First-principles data

| compound | space group | functional | result |
|---|---|---|---|
| IrCsS₂ | #166 | SOGGA | computed E_g^dir 1.369 eV |
| PbCu2SiSe2Te2 | C2 | optB86b-vdW+U | CBM effective mass 0.23 mₑ |
| WSnSrO₆ | #149 | DFT-r2SCAN | static dielectric constant κ 15.3 |
| AlCaF₆ | #225 | DFT-HSE06 | bulk modulus 59 GPa |